a free-standing (-111) film of 3 cation layers cut from monoclinic (P21/c) HfO2 (with 4 H2O taken up on each face per 44 Å² cell) was studied in one-shot HSE06 on r²SCAN+rVV10 orbitals and geometries (remark: not checked against measurements; some molecules are loosely bound and turn easily; sensitive to the arrangement of H; the k-mesh can miss a band edge), where its electron affinity (from the bulk band edge, mean of both faces) equals 0.47 eV.

B on Si's site next to interstitial Na in alpha-quartz SiO2 in P3221 (in its lowest form at each charge) was studied in HSE (remark: the supercell may bias an open shell's anisotropy; not checked against measurements), where its transition level above the valence band top at a hydrostatic volume change of -1.5% (+1/0) equals 1.101 eV, its transition level above the valence band top at a hydrostatic volume change of +1.5% (+1/0) equals 1.164 eV, its transition level above the valence band top at -2% biaxial strain in the (001) plane (+1/0) equals 1.069 eV, its transition level above the valence band top at +2% biaxial strain in the (001) plane (+1/0) equals 1.206 eV, its transition level above the valence band top at -1% strain under uniaxial stress along [100] in the most favourable orientation (+1/0) equals 1.132 eV and its transition level above the valence band top at +1% strain under uniaxial stress along [100] in the most favourable orientation (+1/0) equals 1.179 eV.